Calculated properties

T-phase (P42/nmc) HfO2 (112) film with 8 layers of metal ions and vacuum on both sides, indices for (a, b, c) = (3.6, 3.6, 5.2) Å, 3 NH3(ads) per 36 Å² on each side | r2SCAN+rVV10 (remark: not checked against measurements; the film left that phase as it relaxed, and what it became depends on the search) | average bond length d_avg in cation layer 1 from the surface (mean of both sides of the slab): 2.117 Å | average bond length d_avg in cation layer 2 from the surface (mean of both sides of the slab): 2.135 Å | average bond length d_avg in cation layer 3 from the surface (mean of both sides of the slab): 2.125 Å | average bond length d_avg in cation layer 4 from the surface (mean of both sides of the slab): 2.129 Å
amorphous InGaZnO4 with a low mass density of 4.75 g cm⁻³, In atom (bonded to 5 O; 3.06 Å from the defect) at interstitial H (charge -1; as H on metal; nearest metals In at 1.8 Å, Ga at 2.8 Å, In at 3.1 Å, In at 3.1 Å and Zn at 3.2 Å) | LAK on r2SCAN geometries (remark: such values missed their lab check, which had only other elements; a learned potential made the glass; usually not the lowest form at this charge) | ¹¹⁵In NMR quadrupolar coupling parameter C_Q: -264 MHz
Si(111) whose top-layer Si atoms each carry one H, etch step (*Si)2SiBr2 + Br2(g) → (*Si)SiBr3 + *SiBr (Br2 breaking the Si-Si back bond; once the site has reacted with 1 HBr), A = 1.15 nm² per surface cell | RPBE//r2SCAN+rVV10 (remark: not checked against measurements) | adsorption energy E_ads prior to reaction, with negative values for exothermic adsorption: 0.15 eV | reaction energy relative to the separated reactants, at the most favorable site found: -0.16 eV
amorphous TiO2 with 4.1 OH/nm², reaction MoOF4 → MoOF3* + F*, cell footprint 1.46 nm², gas pressure set to 10 Pa | transition-state theory on r2SCAN+rVV10 (remark: this method missed its lab check on sticking probabilities; a lower path may exist; one patch of a glass that a learned potential made; the product can fall back, so it assumes a further step that takes 1 s; with estimated vibrations) | log10 of the site-normalised net rate (s⁻¹) at 150 °C, parallel reactions not considered: -0.2 | log10 of the site-normalised net rate (s⁻¹) at 250 °C, parallel reactions not considered: -0.9 | log10 of the site-normalised net rate (s⁻¹) at 350 °C, parallel reactions not considered: -3.0 | log10 of the site-normalised net rate (s⁻¹) at 450 °C, parallel reactions not considered: -4.5
amorphous SiO2 dried to 1.4 free OH per nm², with strained Si atoms exposed, reaction O-H* + PCl3 → O-PCl2* + HCl, cell footprint 1.45 nm², gas pressure set to 10 Pa | transition-state theory on HSE06-D3(BJ)//r2SCAN+rVV10 (remark: r2SCAN+rVV10 missed its lab check on sticking probabilities; one patch of a glass that a learned potential made; the slab has a lower form; with estimated vibrations) | lg(k/s⁻¹) for the reaction starting from the adsorbed state, 250 °C: -3.0
an isolated pair of neutral Ne and Ga atoms, lowest electronic state found, relative to the separate atoms | scalar-relativistic LDA (remark: not checked against measurements) | pair potential V(r) at r = 0.15 Å: 10379.8 eV | pair potential V(r) at r = 0.2 Å: 5937.5 eV | pair potential V(r) at r = 0.25 Å: 3789.6 eV | pair potential V(r) at r = 0.3 Å: 2503.7 eV | pair potential V(r) at r = 0.35 Å: 1686.7 eV | pair potential V(r) at r = 0.4 Å: 1171.3 eV
clean Ru(0001) surface, (diisopropylamino)silane adsorbed on a full inhibitor layer of aniline (bound by aniline → C6H6N* + ½ H2; 1.9 per nm²), slab cell with a surface area of 1.57 nm² | transition-state theory on r2SCAN+rVV10 (remark: not checked against measurements; with estimated vibrations) | Arrhenius activation energy for molecular desorption (250 °C): 3.40 eV | log10 of the pre-exponential factor for molecular desorption in s⁻¹ at 250 °C: 18.0 | log10 of the first-order rate constant for molecular desorption in s⁻¹ at 150 °C: -22.4 | log10 of the first-order rate constant for molecular desorption in s⁻¹ at 250 °C: -14.7 | log10 of the first-order rate constant for molecular desorption in s⁻¹ at 350 °C: -9.4
hydrogen-passivated (2×1) reconstruction of the germanium (001) surface, outside the reaction site, reaction Ga(CH3)2* + H* → GaCH3* + CH4(g) (elimination from an adsorbed fragment; the group's CH3 leaves with the other site's H) at neighbouring atoms of two dimers in one row (Ge-Ga(CH3)2 and Ge-H), lateral cell area of 2.56 nm² | RPBE//r2SCAN+rVV10 (remark: not checked against measurements) | ΔE_rxn (separated products): -0.20 eV | E_rxn, adsorbed final state, no desorption: 0.03 eV | energy cost of desorbing the gaseous product from the surface: -0.23 eV
PdCaSi [P21/c, no. 14], r2SCAN-relaxed structure, b < a < c | r2SCAN + spin-orbit coupling + Boltzmann transport with a constant mean free path (remark: the same calculation in r2SCAN missed its lab check; a component's sign depends on the scattering that is assumed) | orientationally averaged weak-field ordinary Hall coefficient at 295 K: 0.787 ×10⁻¹⁰ m³/C
AlPd [P213, no. 198], geometry optimized at the r²SCAN level | LAK | average Fermi velocity: 6.81 ×10⁵ m/s
bare cubic TaN(100), distorted, reaction Ru(dmpd)2 → C14H21Ru* + H* (by C-H scission, on the surface's metal atoms; Ru(dmpd)2 = bis(2,4-dimethylpentadienyl)ruthenium), slab cell with a surface area of 1.54 nm² | r2SCAN+rVV10 (remark: not checked against measurements; its electronic state is in doubt; other bonds change too; the ideal slab's distortion is peculiar to this cell) | reaction energy from the separated reactants to the adsorbed products: -5.43 eV
the gas-phase reaction Ru(C2H5)Cp(CO) + SiH3NHSiH3 → RuH(N(SiH3)2)(C2H5)Cp(CO), second reactant: a molecular model of an imide bridge; surface modeled: silicon nitride | ωB97M-V//ωB97X-D3(BJ) (remark: not checked against measurements) | activation enthalpy at 298 K relative to the separated reactants on the singlet surface: 67.5 kJ mol⁻¹